Computed values

An O atom (bonded to 1 In, 1 Ga and 2 Zn at 1.83 to 2.31 Å) in amorphous InGaZnO4 generated with a cooling rate of 3 K/ps (quenched, defect-free, sample ID 7) was studied in LAK on r2SCAN geometries (remark: such values missed their lab check; a learned potential made the glass), where its nuclear quadrupole coupling constant C_Q of ¹⁷O equals 2.83 MHz.